## V_Ga + H near the interface of an amorphous HfO$_{2}$ film on amorphous InGaZnO$_{4}$, 1.0 angstroms inside the InGaZnO$_{4}$ (amorphous) from interface 1
r2SCAN results
remark: one site in one model; includes a wider rearrangement of the stack; an unsure charge correction; a broken-symmetry spin state; not checked against measurements
binding energy (positive if bound) relative to interstitial H 5.8 Å into the amorphous InGaZnO4 (Fermi level at the VBM of amorphous InGaZnO4): -0.12 eV